Simulation summary

According to DFT-r2SCAN, the (10-11) Pt3Te2 surface (R32) has a surface energy γ of 0.61 J/m².

At the r2SCAN+rVV10 level, the (01-13) Na7Cd2 surface (P-3m1) shows a surface energy γ of 0.32 J/m².

At the DFT-r2SCAN level, the (0001) Gd6WO12 surface (R-3) shows a surface energy γ of 0.84 J/m².

At the DFT-r2SCAN level, the (001) surface of LaAg8Al4 (I4/mmm) shows a surface energy γ of 1.16 J/m².

According to DFT-r2SCAN, the (123) Ba3Ag3Cd8 surface (Immm) has a surface energy γ of 0.58 J/m².

According to r2SCAN+rVV10, the (114) D023-ZrGa3 surface (I4/mmm) has a surface energy γ of 1.37 J/m².

According to DFT-r2SCAN, the (100) surface of spinel CdAl2O4 (Fd-3m) (another cut) (remark: may be polar) has a surface energy γ of 1.84 J/m².

At the DFT-r2SCAN level, the (001) Hf3InN surface (Cmcm) shows a surface energy γ of 1.87 J/m².

At the r2SCAN+rVV10 level, the (20-21) Nb2AuAl3 surface (P63/mmc) shows a surface energy γ of 2.21 J/m².

According to DFT-r2SCAN, the (100) Cr3BO6 surface (Pnma) has a surface energy γ of 1.82 J/m².

According to DFT-r2SCAN, the (021) Ti3GaC surface (Cmcm) has a surface energy γ of 2.39 J/m².

At the DFT-r2SCAN level, the (10-11) Zr6CI12 surface (R-3) shows a surface energy γ of 0.05 J/m².

According to DFT-r2SCAN, the (131) V3Cr2B6 surface (Cmmm) (spin-unpolarized) has a surface energy γ of 2.89 J/m².

According to r2SCAN+U, the (0001) Pb3Mn5V2O16 surface (P-3m1) has a surface energy γ of 0.67 J/m².

At the r2SCAN+rVV10 level, a (201) slab of mercury dichloride (HgCl2) (Pnma) shows a surface energy γ of 0.25 J/m².

According to r2SCAN+U, the (0001) Ni2FeSbO6 surface (R3) has a surface energy γ of 1.30 J/m².

According to DFT-r2SCAN, the (310) Cr3Si-type Ti3Pt surface has a surface energy γ of 2.30 J/m².

According to DFT-r2SCAN, the (103) MgZn3Te4 surface (I-42m) has a surface energy γ of 0.45 J/m².

At the r2SCAN+U level, the (11-22) Zn2Ge3O8 surface (P63mc) shows a surface energy γ of 1.26 J/m².

At the r2SCAN+rVV10 level, a (110) slab of arsenic(V) sulfide (As2S5) (Fdd2) (remark: perhaps lowered by a distortion) shows a surface energy γ of 0.29 J/m².

At the DFT-r2SCAN level, the (10-13) Ra2BaO3 surface (P-3m1) shows a surface energy γ of 0.48 J/m².

At the DFT-r2SCAN level, the (100) SrAu2Al2 surface (P4/nmm) shows a surface energy γ of 1.00 J/m².

At the DFT-r2SCAN level, the (301) TiW8 surface (I4/mmm) shows a surface energy γ of 3.43 J/m².

At the r2SCAN+U level, the (10-14) FeSb3(PO4)6 surface (R3) (remark: may be polar) shows a surface energy γ of 1.21 J/m².

According to DFT-r2SCAN, the (111) surface of YV3O9 (P21/m) has a surface energy γ of 0.36 J/m².

At the DFT-r2SCAN level, the (10-14) surface of Ta3MnFe8 (R3m) shows a surface energy γ of 2.87 J/m².

At the DFT-r2SCAN level, the (001) surface of YMgSn (I4/mmm) shows a surface energy γ of 0.80 J/m².

At the DFT-r2SCAN level, the (111) surface of Ca2LaCuF8 (I4/mmm) shows a surface energy γ of 0.51 J/m².

According to DFT-r2SCAN, the (110) Ca3SnF2 surface (Cmcm) has a surface energy γ of 0.65 J/m².

According to DFT-r2SCAN, the (311) thiospinel MnSc2S4 surface has a surface energy γ of 0.79 J/m².

At the DFT-r2SCAN level, a (210) slab of BaH(OH) (Pnma) shows a surface energy γ of 0.42 J/m².

According to r2SCAN+rVV10, the (10-2) surface of CsSbSe2 (P21/c) has a surface energy γ of 0.26 J/m².